Calculated properties

* HfO2 in Pca21, Al on Hf's site next to interstitial H, charge -1, spin 1/2, about C1 symmetry, nucleus: Hf with 7 O at 2.03 to 2.27 Å, 5.91 Å from the atom with the most spin: r²SCAN on HSE06 geometries (remark: hardly checked against measurements for such a metal; this charge is never the stable one; the electron may be partly the host's own; the orbital term is left out, and may be large; the isotropic part lacks core polarization) isotropic ¹⁷⁷Hf hyperfine coupling a 12.5 MHz, axial ¹⁷⁷Hf hyperfine coupling b (A∥ = a + 2b) 0.34 MHz
* beta-Ga2O3 in C2/m, C on O's site next to interstitial H, on the O site with 3 Ga neighbours at a mean 1.91 Å, net spin 1 μB at charge 0 and 0 μB at charge -1: DD-r²SCAN (remark: one charge is never the lowest (negative U); the host also self-traps holes; from an extrapolated curve; such barriers missed their lab check, and real ones can be far lower) classical capture barrier from the configuration-coordinate curves (hole capture at charge -1) 1.08 eV
* reaction Mo(CH2CHCH2)Cp(CO)2* → MoCp(CO)2* + CH2CHCH2* on Mo(110) precovered with 4.6 NH per nm², lateral cell area: 1.75 nm²: harmonic transition-state theory on optB88-vdW//rev-vdW-DF2 (remark: the same calculation in rev-vdW-DF2 missed its lab check on clean surfaces' barriers; the barrier may be too high, as the path starts above the reactants' lowest state; the saddle has no imaginary mode on a rigid slab; may be too fast, as any rise to the separated fragments isn't counted) log10 of the forward rate constant in s⁻¹ (200 °C) 7.6, log10 of the forward rate constant in s⁻¹ (300 °C) 8.4, log10 of the forward rate constant in s⁻¹ (400 °C) 9.0, log10 of the reaction probability per collision from the gas (300 °C, if the layer doesn't block it) 0.0
* gas-phase dipolar dissociation e⁻ + ScCl3·THF → ScCl2·THF⁺ + Cl⁻ + e⁻, thf: tetrahydrofuran: ωB97M-V//ωB97X-D3(BJ) (remark: not checked against measurements) thermochemical threshold energy at 0 K 7.49 eV
* monoclinic ZrO2, Pt_{Zr} defect, charge +2, spin 1, about C1 symmetry, nucleus: O with 1 Pt at 1.95 Å and 3 Zr at 2.27 to 2.65 Å, 3.02 Å from the atom with the most spin: HSE06 (remark: a lower, rearranged state exists) isotropic ¹⁷O hyperfine coupling a -12.2 MHz, axial ¹⁷O hyperfine coupling b (A∥ = a + 2b) -21.8 MHz, quadrupole coupling eQVzz/h of ¹⁷O 6.72 MHz, field-gradient asymmetry η 0.45, net spin on the atom (in its Voronoi cell) 0.273 electrons, net s spin on the atom (in its PAW sphere) 0.005 electrons
* SiGe (F-43m) with Zn on 3.12% of the Ge sites (7.3×10²⁰ cm⁻³), ordered alloy, periodic array of neutral dopants, at the undoped r2SCAN lattice, no spin-orbit coupling: r²SCAN (remark: not checked against measurements) energy of the conduction valley at L relative to the band edge (undoped host) 0.421 eV, change on doping in the energy of the conduction valley at L relative to the band edge 0.012 eV
* Cu1 Pd1 in Pm-3m, cubic, [100] tensile deformation with full transverse and shear relaxation: r²SCAN (remark: past the first instability in r2SCAN) transverse strain (perpendicular to the load and to [010], at 3.1% tensile strain) -1.4 %, transverse strain (perpendicular to the load and to [010], at 3.8% tensile strain) -1.7 %, transverse strain (perpendicular to the load and to [010], at 4.4% tensile strain) -1.9 %, transverse strain (perpendicular to the load and to [010], at 5% tensile strain) -2.2 %, transverse strain (perpendicular to the load and to [010], at 5.6% tensile strain) -2.5 %, transverse strain (perpendicular to the load and to [010], at 6.2% tensile strain) -2.8 %
* Si_3≡C• defect near the interface of SiO2 on the polar faces of 4H-SiC, 0.8 Å into the 4H-SiC from interface 2, the C face, (000-1), of 4H-SiC against SiO2, total charge -1, reaction: C-H + H in a bond of the channel → bare C + H2: HISS (remark: one path at one site in one model; the bonds that change differ from those named; more than one step, with one saddle converged; only one step of a longer route, starting from an intermediate; the bond breaks after this top; the same calculation in HSE06 missed its lab check) forward barrier 3.96 eV, reverse barrier 2.35 eV
* lone Sb ad-atom directly on GaAs(110), with no layer in between: PBEsol (remark: the same calculation in r2SCAN+rVV10 missed its lab check on barriers) hopping diffusion barrier in the easiest direction 0.297 eV, hopping diffusion barrier in the second easiest direction 1.118 eV
* α-GaN, Sc_{Ga}-Si_{Ga} associate, charge +1, C1 symmetry, local vibrational mode: the 7th highest of 7, in a phonon gap: r²SCAN (remark: its lab check passed, but had no case like this) harmonic wavenumber 392 cm-1, harmonic wavenumber (³⁰Si in place of ²⁸Si at the defect's Si) 387 cm-1
* α-cristobalite SiO2(101) with a single-silanol density of 4.9 nm⁻², band of the torsion of OH bonded to Hf (mixed with the bend of OH bonded to Hf and Si; one mode per cell) at the reacting site after the step O-HfCl2(OH)* + H2O → O-HfCl(OH)2* + HCl (earlier: HfCl4 binds at O-H and loses Cl as HCl, then H2O replaces the grafted group's Cl with OH, releasing HCl), A_cell = 1.6 nm²: PBEsol (remark: such values missed their lab check in r2SCAN+rVV10; the product may have lower forms; less sure, as it couples to atoms that were held) harmonic wavenumber 470 cm-1
* B4 GaN with 2.08% P occupancy of the anion site, fully relaxed Ga48PN47 supercell: HSE06 (remark: not checked against measurements) longitudinal sound speed along c at open circuit 8.12 km/s
* C2H2 on Al-terminated Ni2Al3(10-11): rev-vdW-DF2 (remark: this method missed its lab check on binding energies) harmonic free energy of adsorption at 10 Pa (200 °C) -1.66 eV, harmonic free energy of adsorption at 10 Pa (300 °C) -1.40 eV, harmonic free energy of adsorption at 10 Pa (400 °C) -1.14 eV
* amorphous In-Ga-Zn-O (In:Ga:Zn = 5:1:6), O atom (bonded to 1 In, 1 Ga and 2 Zn at 1.90 to 2.18 Å), quenched sample no. 5, free of defects: HSE06 on r²SCAN geometries (remark: such values missed their lab check; a learned potential made the glass) quadrupole coupling C_Q of ¹⁷O 2.87 MHz
* the reaction Ir(CH2CHCH2)* + O* → Ir(CH2CHCH)* + OH* on Ir(100): harmonic transition-state theory on optB88-vdW//rev-vdW-DF2 (remark: the same calculation in rev-vdW-DF2 missed its lab check on barriers) log10 of the forward rate constant in s⁻¹ (200 °C, per site at unit coverages) 4.8, log10 of the forward rate constant in s⁻¹ (300 °C, per site at unit coverages) 6.1, log10 of the forward rate constant in s⁻¹ (400 °C, per site at unit coverages) 7.1, log10 of the backward rate constant in s⁻¹ (300 °C, per site at unit coverages) 4.3
* vacant Al site at the (21-30)-oriented 180° domain wall in w-AlN, kinked IDB*, kink spacing 2½ cells, migrating by kink motion, charge state -3, one defect per 123 Å² of wall: LDA on r²SCAN+rVV10 geometries (remark: not checked against measurements) barrier for the same area of wall without the defect 1.448 eV
* MoCl5* + SiI3* → MoCl4* + SiClI3* on the Si-terminated hexagonal MoSi2(10-11) surface: harmonic transition-state theory on r²SCAN+rVV10//rev-vdW-DF2 (remark: the same calculation in rev-vdW-DF2 missed its lab check on barriers; the surface itself rearranges; an adsorbate has partly split; the path may rise further; a much lower path may exist; only an estimate, as no saddle converged) log10 of the forward rate constant in s⁻¹ (200 °C, per site at unit coverages) -8.9, log10 of the forward rate constant in s⁻¹ (300 °C, per site at unit coverages) -5.1, log10 of the forward rate constant in s⁻¹ (400 °C, per site at unit coverages) -2.4
* zinc-blende CdTe in F-43m, vacancy of Cd next to interstitial H, charge +1, Cs symmetry: RPBE at r²SCAN's lattice bond length H-Te (at the defect, 64-site cell, one k-point) 1.681 Å
* rhombohedral YOF, Au_{i} defect, chemical potentials referenced to the elemental phases: HSE06 (remark: a lower state may be missing; the guest may have taken a host atom's site; not checked against measurements) formation energy with Fermi level at valence band top (charge -1) 10.95 eV
* reaction Pt(CH2CHCH2)2* → Pt(CH2CHCH2)(CH2CHCH)* + H* on Si-terminated PtSi(011) (axes b < a < c) precovered with 3.8 N(CH3)2 per nm², lateral cell area: 1.58 nm²: harmonic transition-state theory on rev-vdW-DF2 (remark: this method missed its lab check on clean surfaces' barriers; may be too fast, as any rise to the separated fragments isn't counted) log10 of the forward rate constant in s⁻¹ (200 °C) -0.7, log10 of the forward rate constant in s⁻¹ (300 °C) 1.7, log10 of the forward rate constant in s⁻¹ (400 °C) 3.3, log10 of the reaction probability per collision from the gas (300 °C, if the layer doesn't block it) -1.7
* NH2/NH-terminated β-Si3N4(0001) (6.0 NH2 nm⁻², 6.0 NH nm⁻²), those unreacted N-H bonds that were held in place (17 per cell) around the step Ru(chd)(CO)3 → Ru(chd)(CO)2* + CO (chd = 1,3-cyclohexadiene), A_cell = 1.5 nm²: finite-field PBEsol (remark: not checked against measurements; each bond is taken as a local mode) summed infrared intensity of their stretches (before the step, field normal to the surface) 183 km/mol
* zinc-blende InP in F-43m, P on In's site next to Si on In's site, charge +2, spin 1/2, about Cs symmetry, nucleus: In with 4 P at 2.54 to 2.63 Å, 6.7 Å from the atom with the most spin: DD-PBE0 on HSE06 geometries net spin on the atom (in its Voronoi cell) 0.026 electrons
* the gas-phase ion-pair formation e⁻ + Sb(OH)(OiPr)2 → Sb(OH)(OiPr)⁻ + OiPr⁺ (rearranged) + e⁻: PBE0-D3(BJ)//ωB97X-D3(BJ) (remark: not checked against measurements) thermochemical threshold energy at 0 K 7.75 eV
* Si solute atom in the [001]-tilt Σ5 (310) symmetric grain boundary of bcc Ta, solute coverage of one atom per 1.04 nm²: RPBE (remark: only its sign in r2SCAN was checked against measurements; the cut leaves faces that lie above the crystal's plain ones) Rice-Wang change in the work of separation per solute atom (negative if embrittling) (solute left where the cleavage finds it) -0.56 eV